Calculated properties

formula, system, theory, result
the second intermediate in the aqueous cleavage of the Si-Si bond of SiH(OH)2-SiH3 (a cluster model of silicon) by NH2O⁻, "3 further explicit waters, etchant at 1 mol/L, associative path; at this point: with the bond broken and a new group on the center", ωB97M-V/SMD//B3LYP-D4, net atomic charge of the silicon centre from intrinsic atomic orbitals 1.66 e; IAO charge on the leaving Si -0.29 e
fifth transition state in the aqueous cleavage of the Si-N bond of Si(NHSiH3)F2-NHSiH3 (a cluster model of silicon nitride) by HF with HCl, "3 further explicit waters, etchant at 1 mol/L, its parts already together, associative path; at this point: Si-N breaks", ωB97M-V/SMD//B3LYP-D4, net atomic charge of the silicon centre from intrinsic atomic orbitals 2.00 e; IAO charge on the leaving N -1.04 e
the third transition state in the aqueous cleavage of the Si-P bond of SiH2(OH)-PH2 (a cluster model of phosphorus-doped silicon) by F⁻ with NH4⁺, "3 further explicit waters, etchant at 1 mol/L, its parts already together, associative path; at this point: H transfer", ωB97M-V/SMD//B3LYP-D4, net atomic charge of the silicon centre from intrinsic atomic orbitals 1.44 e; IAO charge on the leaving P -0.51 e
"the second intermediate in the aqueous cleavage of the Si-Si bond of SiH(OH)-Si on an edge of a ten-atom cage cut from silicon and capped with H, as on a (100) face (a cluster model of silicon) by HF2⁻ with NH4⁺", "3 further explicit waters, etchant at 1 mol/L, its parts already together, associative path; at this point: with the bond broken and a new group on the center", ωB97M-V/SMD//B3LYP-D4, net atomic charge of the silicon centre from intrinsic atomic orbitals 1.29 e; IAO charge on the leaving Si -0.38 e; Wiberg bond order (WBO) of the new silicon–fluorine bond 0.61
second intermediate in the aqueous cleavage of the Si-Ge bond of SiH(OH)2-GeH3 (a cluster model of SiGe) by water (helped by H3PO4), "3 further explicit waters, etchant at 1 mol/L, associative path; at this point: with the bond broken and a new group on the center", ωB97M-V/SMD//B3LYP-D4, net atomic charge of the silicon centre from intrinsic atomic orbitals 1.70 e; IAO charge on the leaving Ge -0.33 e
third transition state in the aqueous cleavage of the Si-H bond of SiH(CH3)2-H (a cluster model of hydrogen-rich SiC or SiCO) by F⁻, "3 further explicit waters, etchant at 1 mol/L, associative path; at this point: H transfer", ωB97M-V/SMD//B3LYP-D4, net atomic charge of the silicon centre from intrinsic atomic orbitals 1.48 e; IAO charge on the leaving H -0.48 e